## K3CsSSe in R3m, rhombohedral
PET-OMAD-S (machine-learned potential) results
mixing energy relative to Cs4SSe and K4SSe in the R-3m structure: 15.47 meV atom⁻¹